Computed values

At the LAK level, a neutral Mo-on-W antisite in W2MoC3 [P-6m2] (24-atom cell) shows a density of states within about 0.4 eV of the Fermi level of 0.155 states/eV per atom.
According to rev-vdW-DF2, a Br_Se center (site 2 of 2) in ordered As2Se0.5S0.5 [P3m1] (1 out of 6) (remark: doubtful) has a density of states within about 0.4 eV of the Fermi level of 0.340 states/eV per atom.
At the PBEsol level, a Sn_In center in InAs (indium(III) arsenide) [R-3m] (25% Sn-doped, under +0.8% (111) epitaxial strain) shows a density of states within about 0.4 eV of the Fermi level of 0.463 states/eV per atom.
At the r2SCAN level, Ni5AuZn6 [Pmmm] shows a density of states within about 0.4 eV of the Fermi level of 0.326 states/eV per atom.
At the PBE level, a neutral Si vacancy in WSiC2 [P63mc] (32-atom cell) shows a density of states within about 0.4 eV of the Fermi level of 0.343 states/eV per atom.
At the PBE level, a Ba_Sr center in C15 SrPt2 (1 out of 8) shows a density of states within about 0.4 eV of the Fermi level of 0.562 states/eV per atom.
According to r2SCAN, Hf3Ge2 [P4/mbm] has a density of states within about 0.4 eV of the Fermi level of 0.565 states/eV per atom.
According to r2SCAN, C11b tungsten silicide has a density of states within about 0.4 eV of the Fermi level of 0.093 states/eV per atom.